Calculated properties

We ran r2SCAN-D4/SMD//B3LYP-D4 with no outer waters on the aqueous conversion of [Ti(C2O4)(OH)3(H2O)]⁻ (distorted octahedral, singlet, ligand bound by 2 carboxyl O) to [TiO(C2O4)(OH)(H2O)]⁻ (square pyramidal, singlet, ligand bound by 2 carboxyl O) (balanced by liquid water; ligand, in any protonation state: oxalate) (remark: not checked against measurements) and found that its standard Gibbs energy change at 25 °C is 18.5 kJ/mol. When a 5-layer stack of MoS2 in AbA CaC BcB AbA BaB stacking (stacking listed bottom to top, anions in uppercase) is calculated with r2SCAN+rVV10, the spacing between the facing atomic planes of layers 1 and 2 (from the bottom) is 3.101 Å, the spacing between the facing atomic planes of layers 2 and 3 (from the bottom) is 3.092 Å, the spacing between the facing atomic planes of layers 3 and 4 (from the bottom) is 3.093 Å and the spacing between the facing atomic planes of layers 4 and 5 (from the bottom) is 3.123 Å.